Computed values

Crystal, Space group, Theory, Maximum first-shell Se–neighbour separation r_max [Å]
Mg₃TeSe₂, #71, HSE06, 2.824